Calculated properties

Formula; Symmetry; System; Theory; Remark; Result
trigonal Co4Ni3Pd3; P3m1, #156; -; r²SCAN; -; "lattice constant a 2.601 Å; lattice constant c 20.75 Å; density 9.983 g/cm³; mean distance to the nearest neighbour 2.489 Å"
monoclinic Ag2Au9Pd; C2/m, #12; -; PBEsol; -; "density 17.37 g/cm³; mean distance to the nearest neighbour 2.837 Å; lattice constant c 5.002 Å; β of the conventional cell 90.51 °; mean distance from the Pd site to its 12 nearest neighbours 2.859 Å"
rhombohedral As2CdNa4; R-3m, #166; +2.4% (0001) biaxial strain; WC; -; calculated smallest direct gap 0.538 eV
cubic zirconium (Zr); Fm-3m, #225; -; PBEsol; -; "density of states within about 0.4 eV of the Fermi level 1.426 states/eV per atom; highest zone-centre vibration of the computed cell 187.2 cm⁻¹"
triclinic Co6Fe4NiPd5; P-1, #2; -; HSE06; -; calculated band gap 0.00 eV
Mg4Sc6HfZr; I4/mmm; -2% biaxial strain in the (001) plane; PBEsol; -; "density of states within about 0.4 eV of the Fermi level 1.137 states/eV per atom; mean in-plane stress, positive in tension -1.452 GPa"
tetragonal AsBr2SbSr4; I-4m2, #119; -; r²SCAN; -; "elastic constant C33 33.87 GPa; elastic constant C44 14.54 GPa; Poisson's ratio (Hill average) 0.231; longitudinal speed of sound in a polycrystal 3.530 km/s; transverse speed of sound in a polycrystal 2.089 km/s; elastic Debye temperature 210.8 K"
tetragonal Mn2Nb3Pd; P4/mmm, #123; -; MACE-MPA-0 (machine-learned potential); without LO-TO splitting; highest zone-center phonon 246 cm⁻¹